crystal; symmetry; case; functional; remark; result
MgSnZr2; I4/mmm; -; DFT (PBEsol); -; "ρ_0λ averaged over transport directions 15.89 10⁻¹⁶ Ω m²; bulk resistivity × MFP, basal plane 12.18 10⁻¹⁶ Ω m²; ρλ product along [001] 40.70 10⁻¹⁶ Ω m²; Poisson's ratio ν_H in the Hill approximation 0.272; polycrystalline P-wave velocity 5.039 km/s; transverse acoustic velocity v_T in polycrystalline form 2.821 km/s"
Fe8Ga; I4/mmm; -; DFT (PBEsol); -; "density of states N(E) averaged over approximately E_F ± 0.2 eV 0.986 states/eV per atom; spin polarization near the Fermi level 19.00 %; Voigt–Reuss–Hill shear modulus 97.67 GPa; E_VRH 249.9 GPa; single-crystal elastic constant C11 252.9 GPa; single-crystal elastic constant C12 153.0 GPa"
As4Cl4SeTe3; P1; -; PET-OMat-S+D3(BJ) (machine-learned potential); -; bulk elastic modulus 23 GPa
FI3K2V; Immm; -; LDA+U; -; net magnetization 0.43 μB/atom
CGaHfTi; P-3m1; -; DFT (r2SCAN); -; "calculated density 8.544 g/cc; mean nearest-neighbour (NN) spacing 2.351 Å; lattice parameter along the a axis 3.184 Å; c-axis length 13.64 Å; mean bond length between the Ti site and its 3 nearest neighbours 2.149 Å"
CaHfN2; P4/nmm; -; hybrid DFT (HSE06); doubtful; m_e* 0.37 m_e
I4InKRb2; P2/m; -; DFT (r2SCAN); -; "lowest q = 0 optical phonon frequency ν_opt (minus sign if imaginary) 22.83 1/cm; average electronic part of the relative permittivity 3.257; polarization-averaged long-wavelength refractive index 1.805"
NiV; P2/m; constrained to the VRh lattice; DFT (r2SCAN); -; "density of states N(E) averaged over approximately E_F ± 0.4 eV 1.324 states/eV per atom; ω_max(Γ) of the simulation cell 231.0 1/cm"
AlCa3O; Pm-3m; +0.5% strain applied along the [110] axis; DFT (LDA); -; density of states N(E) averaged over approximately E_F ± 0.2 eV 0.740 states/eV per atom
BiGaO2S; P4mm; -; vdW-DF2; -; θ_D from elastic constants 299.0 K
WC-type NbN; P-6m2; at 7.5 GPa; PBEsol+DMFT; -; "max. long-lived d moment (PM state) 0.038 Bohr magnetons; maximum short-time (τ = 0) d-shell moment 1.567 Bohr magnetons; mass enhancement factor 1.074"
HgPb4STe4; R3m; -; DFT (PBEsol); -; cell volume per atom 30.4 Å³ per atom
Cu2Mg3NiY6; Cmmm; -; DFT (PBEsol); -; cell volume per atom 23.3 Å³ per atom
Ge2SeTeZr2; P4mm; -; SCAN; -; calculated band gap E_g 0.00 eV
Cs2F4O2Os; C2/m; -1.2% strain applied along the [001] axis; DFT (PBEsol); -; "strain energy 0.186 meV per atom; longitudinal stress in uniaxial tension (+) or compression (−) -0.270 GPa"
defect chalcopyrite CoGa2S4; -; -; MACE-MPA-0 (machine-learned potential); -; cell volume per atom 20.7 Å³ per atom
MgHf2Sn; P4/mmm; -; DFT (LDA); -; calculated band gap E_g 0.00 eV
ordered ZnS0.5Te0.5; R3m; +3.6% [0001]/[1-100] shear strain; DFT (r2SCAN); -; "strain energy 2.451 meV per atom; shearing stress (τ) 0.919 GPa"
TiCu2; P6/mmm; -; DFT (r2SCAN); -; θ_D from elastic constants 410.2 K
ordered InP0.75As0.25; P3m1; +2.4% strain applied along the [0001] axis; PET-MAD-S 1.6 (machine-learned potential); -; lowest q = 0 optical phonon frequency ν_opt (minus sign if imaginary) 42.66 1/cm
YTeBr; Pmmn; -1% biaxial strain in the (001) plane; DFT (LDA); -; cell volume per atom 31.9 Å³ per atom
Au3TaSe4; P-43m; -; DFT (PBEsol); -; bulk elastic modulus 35 GPa
CsHgO2Rb; I4mm; -; SevenNet-l3i5+D3(BJ) (machine-learned potential); -; bulk elastic modulus 24 GPa
HfSi3C4; R3m; -; hybrid DFT (HSE06); doubtful: it includes the strain energy of another functional's geometry; ΔH_f -0.13 eV atom⁻¹